Calculated properties

crystal & symmetry & system & theory & remark & refractive index n at 589 nm (below the direct band gap) & birefringence Δn at 589 nm for a photon energy below the direct gap \\
\hline
arsenious oxide & #43 & gap: HSE06, wavelength: 589, thickness: 500 & r2SCAN+D4 with independent particles and HSE06's gap, at 589 nm & - & 1.86 & 0.117 \\
K$_3$Au(N$_3$)$_2$ & #164 & gap: HSE06, wavelength: 589, thickness: 500 & r2SCAN+rVV10 with independent particles and HSE06's gap, at 589 nm & - & 2.00 & 0.347 \\
LuAgF4 & I4/mcm & gap: HSE06, wavelength: 589, thickness: 500 & r2SCAN with independent particles and HSE06's gap, at 589 nm & - & 1.62 & 0.007 \\
TmAgTe2 & P3m1 & gap: HSE06, wavelength: 589, thickness: 500 & PBE with independent particles and HSE06's gap, at 589 nm & 4f levels left out & 3.43 & 0.090 \\
monoclinic Cs2RbK(O2)2 & C2, no. 5 & gap: HSE06, wavelength: 589, thickness: 500 & r2SCAN with independent particles and HSE06's gap, at 589 nm & - & 1.71 & 0.109 \\
MnPO$_3$F & #186 & gap: HSE06, wavelength: 589, thickness: 500 & r2SCAN+rVV10 with independent particles and HSE06's gap, at 589 nm & - & 1.63 & 0.002 \\
EuSiF$_6$ & #166 & gap: HSE06, wavelength: 589, thickness: 500 & r2SCAN with independent particles and HSE06's gap, at 589 nm & - & 1.50 & 0.017 \\
Na$_5$VO$_4$(SO$_4$) & #4 & gap: HSE06, wavelength: 589, thickness: 500 & r2SCAN with independent particles and HSE06's gap, at 589 nm & - & 1.60 & 0.010 \\
rubidium tribromide & #140 & gap: HSE06, wavelength: 589, thickness: 500 & r2SCAN+rVV10 with independent particles and HSE06's gap, at 589 nm & - & 2.60 & 1.338 \\
LuYTaVO8 & I-4 & gap: HSE06, wavelength: 589, thickness: 500 & r2SCAN with independent particles and HSE06's gap, at 589 nm & - & 2.16 & 0.093 \\
sodium sulfhydrate & #11 & gap: G0W0, wavelength: 589, thickness: 500 & r2SCAN with independent particles and G0W0's gap, at 589 nm & - & 1.74 & 0.022 \\
caesium hexachlorotantalate & #15 & gap: HSE06, wavelength: 589, thickness: 500 & r2SCAN with independent particles and HSE06's gap, at 589 nm & - & 1.99 & 0.016 \\
LiVO$_2$ & #141 & gap: HSE06, wavelength: 589, thickness: 500 & r2SCAN+U with independent particles and HSE06's gap, at 589 nm & - & 2.30 & 0.221 \\
beta-Mn2V2O7 & C2/m & gap: HSE06, wavelength: 589, thickness: 500 & r2SCAN+U with independent particles and HSE06's gap, at 589 nm & - & 2.76 & 0.430 \\
tetragonal trilead tetraoxide & - & gap: HSE06, wavelength: 589, thickness: 500 & r2SCAN with independent particles and HSE06's gap, at 589 nm & - & 2.47 & 0.105 \\
TaVH$_2$Se$_4$ & #187 & gap: HSE06, wavelength: 589, thickness: 500 & r2SCAN+rVV10 with independent particles and HSE06's gap, at 589 nm & - & 3.91 & 0.727 \\
LiLuBr$_2$Cl$_2$ & #13 & gap: HSE06, wavelength: 589, thickness: 500 & r2SCAN+rVV10 with independent particles and HSE06's gap, at 589 nm & - & 1.87 & 0.068 \\
LiAgF$_4$ & #12 & gap: HSE06, wavelength: 589, thickness: 500 & r2SCAN with independent particles and HSE06's gap, at 589 nm & - & 1.83 & 0.555 \\
spinel magnesium chromite & - & gap: HSE06, wavelength: 589, thickness: 500 & r2SCAN+U with independent particles and HSE06's gap, at 589 nm & - & 2.02 & 0.003 \\
La$_2$Hf$_4$O$_{11}$ & #8 & gap: HSE06, wavelength: 589, thickness: 500 & r2SCAN with independent particles and HSE06's gap, at 589 nm & - & 2.09 & 0.014 \\
zinc pyrosulfate & #4 & gap: HSE06, wavelength: 589, thickness: 500 & r2SCAN with independent particles and HSE06's gap, at 589 nm & - & 1.61 & 0.012 \\
CaCO3 & P3221 & gap: HSE06, wavelength: 589, thickness: 500 & r2SCAN with independent particles and HSE06's gap, at 589 nm & - & 1.65 & 0.123 \\
ZrNCl & R-3m & gap: HSE06, wavelength: 589, thickness: 500 & r2SCAN+rVV10 with independent particles and HSE06's gap, at 589 nm & - & 2.39 & 0.143 \\